First-principles data

crystal, symmetry, theory, E_form [eV/atom]
SrSc2Se4, Cmcm, r2SCAN+rVV10, -2.09
MgNbPd6, P4/mmm, r2SCAN, -0.52
Na4Cd3PuO8, R-3m, r2SCAN, -1.83
CuMnNp2O8, P-1, r2SCAN+U, -2.42